* Mn5Ge (No. 65): MACE-MPA-0 (machine-learned potential) (remark: doubtful: it relaxed to a cell whose proportions differ from the given one's by over 8%) isotropic shear modulus μ (Hill approximation) 70.00 GPa, Young's modulus E in the Hill approximation 182.9 GPa, Hill-averaged Poisson ratio 0.307, aggregate compressional wave velocity VP 5.473 km/s, vt (polycrystal) 2.890 km/s, θD from the mean sound velocity 426.5 K
* NaIBr3 (No. 2): PET-OMat-S (machine-learned potential) isotropic shear modulus μ (Hill approximation) 3.25 GPa, Young's modulus E in the Hill approximation 8.61 GPa, Hill-averaged Poisson ratio 0.323, aggregate compressional wave velocity VP 1.910 km/s, vt (polycrystal) 0.977 km/s, θD from the mean sound velocity 96.96 K
* Ag5Mg5SrBa (No. 47): SevenNet-0 (machine-learned potential) isotropic shear modulus μ (Hill approximation) 18.21 GPa, Young's modulus E in the Hill approximation 48.01 GPa, maximum phonon frequency at Γ (simulation cell) 257.6 cm-1, mixing energy relative to Sr2Mg5Ag5 and Ba2Mg5Ag5 in the Pmmm structure -0.530 meV per atom, Hill-averaged Poisson ratio 0.318, aggregate compressional wave velocity VP 3.688 km/s
* HfTa3Sb4 (R3): PET-OMat-S (machine-learned potential) isotropic shear modulus μ (Hill approximation) 54.19 GPa, Young's modulus E in the Hill approximation 142.9 GPa, maximum phonon frequency at Γ (simulation cell) 205.4 cm-1, mixing energy relative to HfSb and TaSb in the P213 structure -1.927 meV per atom, Hill-averaged Poisson ratio 0.319, aggregate compressional wave velocity VP 4.098 km/s